Crystal, Symmetry, Case, Functional, Remark, Result
trigonal calcium aluminum silicide (CaAl2Si2), P-3m1, structure optimized with r2SCAN, HSE06, "its Fermi surface is small, so slight doping could change this greatly", "ρλ along the a axis at constant λ 213 ×10⁻¹⁶ Ω m²; (ρ₀λ)_c, constant mean free path 549 ×10⁻¹⁶ Ω m²; resistivity × mean free path (constant MFP, based on direction-averaged conductivity) 268 ×10⁻¹⁶ Ω m²"
orthorhombic Na2Tl intermetallic, C2221, "r²SCAN geometry, a < c < b setting", LAK, -, "ρλ along the a axis at constant λ 122 ×10⁻¹⁶ Ω m²; ρ₀λ product along b (constant mean free path approximation) 133 ×10⁻¹⁶ Ω m²; (ρ₀λ)_c, constant mean free path 116 ×10⁻¹⁶ Ω m²; resistivity × mean free path (constant MFP, based on direction-averaged conductivity) 123 ×10⁻¹⁶ Ω m²"
SrAu2In2, Pnma, "r2SCAN structure, axes b < a < c", r2SCAN, -, "ρλ along the a axis at constant λ 24.1 ×10⁻¹⁶ Ω m²; ρ₀λ product along b (constant mean free path approximation) 14.6 ×10⁻¹⁶ Ω m²; (ρ₀λ)_c, constant mean free path 27.3 ×10⁻¹⁶ Ω m²; resistivity × mean free path (constant MFP, based on direction-averaged conductivity) 20.5 ×10⁻¹⁶ Ω m²"
D0c Pt3Al, -, structure optimized with r2SCAN, r²SCAN + SOC, the lattice has imaginary phonons at 295 K in one or more functionals, "ρλ along the a axis at constant λ 12.5 ×10⁻¹⁶ Ω m²; (ρ₀λ)_c, constant mean free path 16.0 ×10⁻¹⁶ Ω m²; resistivity × mean free path (constant MFP, based on direction-averaged conductivity) 13.5 ×10⁻¹⁶ Ω m²"
tetragonal barium palladium antimonide (BaPd2Sb2), I4/mmm, structure optimized with r2SCAN, r²SCAN + SOC, "without dispersion, so weakly bound layers or chains may lie too far apart", "ρλ along the a axis at constant λ 17.9 ×10⁻¹⁶ Ω m²; (ρ₀λ)_c, constant mean free path 13.5 ×10⁻¹⁶ Ω m²; resistivity × mean free path (constant MFP, based on direction-averaged conductivity) 16.1 ×10⁻¹⁶ Ω m²"
tetragonal barium niobium oxide (BaNb4O6), P4/mmm, structure optimized with r2SCAN, HSE06, -, "ρλ along the a axis at constant λ 27.0 ×10⁻¹⁶ Ω m²; (ρ₀λ)_c, constant mean free path 30.5 ×10⁻¹⁶ Ω m²; resistivity × mean free path (constant MFP, based on direction-averaged conductivity) 28.0 ×10⁻¹⁶ Ω m²"
L12 TiRh3, -, -, PBEsol, not checked against measurements, "product of bulk resistivity and electron mean free path, ρ₀λ, for constant mean free path 6.87 ×10⁻¹⁶ Ω m²"
tetragonal lithium palladium hydride (LiPdH), P4/mmm, structure optimized with r2SCAN, LAK, -, "ρλ along the a axis at constant λ 14.7 ×10⁻¹⁶ Ω m²; (ρ₀λ)_c, constant mean free path 14.2 ×10⁻¹⁶ Ω m²; resistivity × mean free path (constant MFP, based on direction-averaged conductivity) 14.5 ×10⁻¹⁶ Ω m²"
L10 TiAl, -, -, TASK, not checked against measurements, "ρλ along the a axis at constant λ 8.68 ×10⁻¹⁶ Ω m²; (ρ₀λ)_c, constant mean free path 10.4 ×10⁻¹⁶ Ω m²; product of bulk resistivity and electron mean free path, averaged over current directions, with constant mean free path 9.18 ×10⁻¹⁶ Ω m²"
orthorhombic calcium silver silicide (Ca2AgSi3), Fmmm, "structure optimized with r2SCAN, axes chosen so that c > b > a", HSE06, -, "ρλ along the a axis at constant λ 46.2 ×10⁻¹⁶ Ω m²; ρ₀λ product along b (constant mean free path approximation) 98.7 ×10⁻¹⁶ Ω m²; (ρ₀λ)_c, constant mean free path 76.0 ×10⁻¹⁶ Ω m²; resistivity × mean free path (constant MFP, based on direction-averaged conductivity) 66.7 ×10⁻¹⁶ Ω m²"
Hf2InC MAX phase, P63/mmc, r2SCAN structure, r²SCAN + SOC, -, "ρλ along the a axis at constant λ 15.3 ×10⁻¹⁶ Ω m²; (ρ₀λ)_c, constant mean free path 71.5 ×10⁻¹⁶ Ω m²; resistivity × mean free path (constant MFP, based on direction-averaged conductivity) 20.8 ×10⁻¹⁶ Ω m²"
orthorhombic Ba3Pb5 intermetallic, Cmcm, "crystal structure from r2SCAN, cell edges b, a, c in order of increasing length", PBEsol, -, "ρλ along the a axis at constant λ 46.1 ×10⁻¹⁶ Ω m²; ρ₀λ product along b (constant mean free path approximation) 34.0 ×10⁻¹⁶ Ω m²; (ρ₀λ)_c, constant mean free path 38.1 ×10⁻¹⁶ Ω m²; resistivity × mean free path (constant MFP, based on direction-averaged conductivity) 38.8 ×10⁻¹⁶ Ω m²"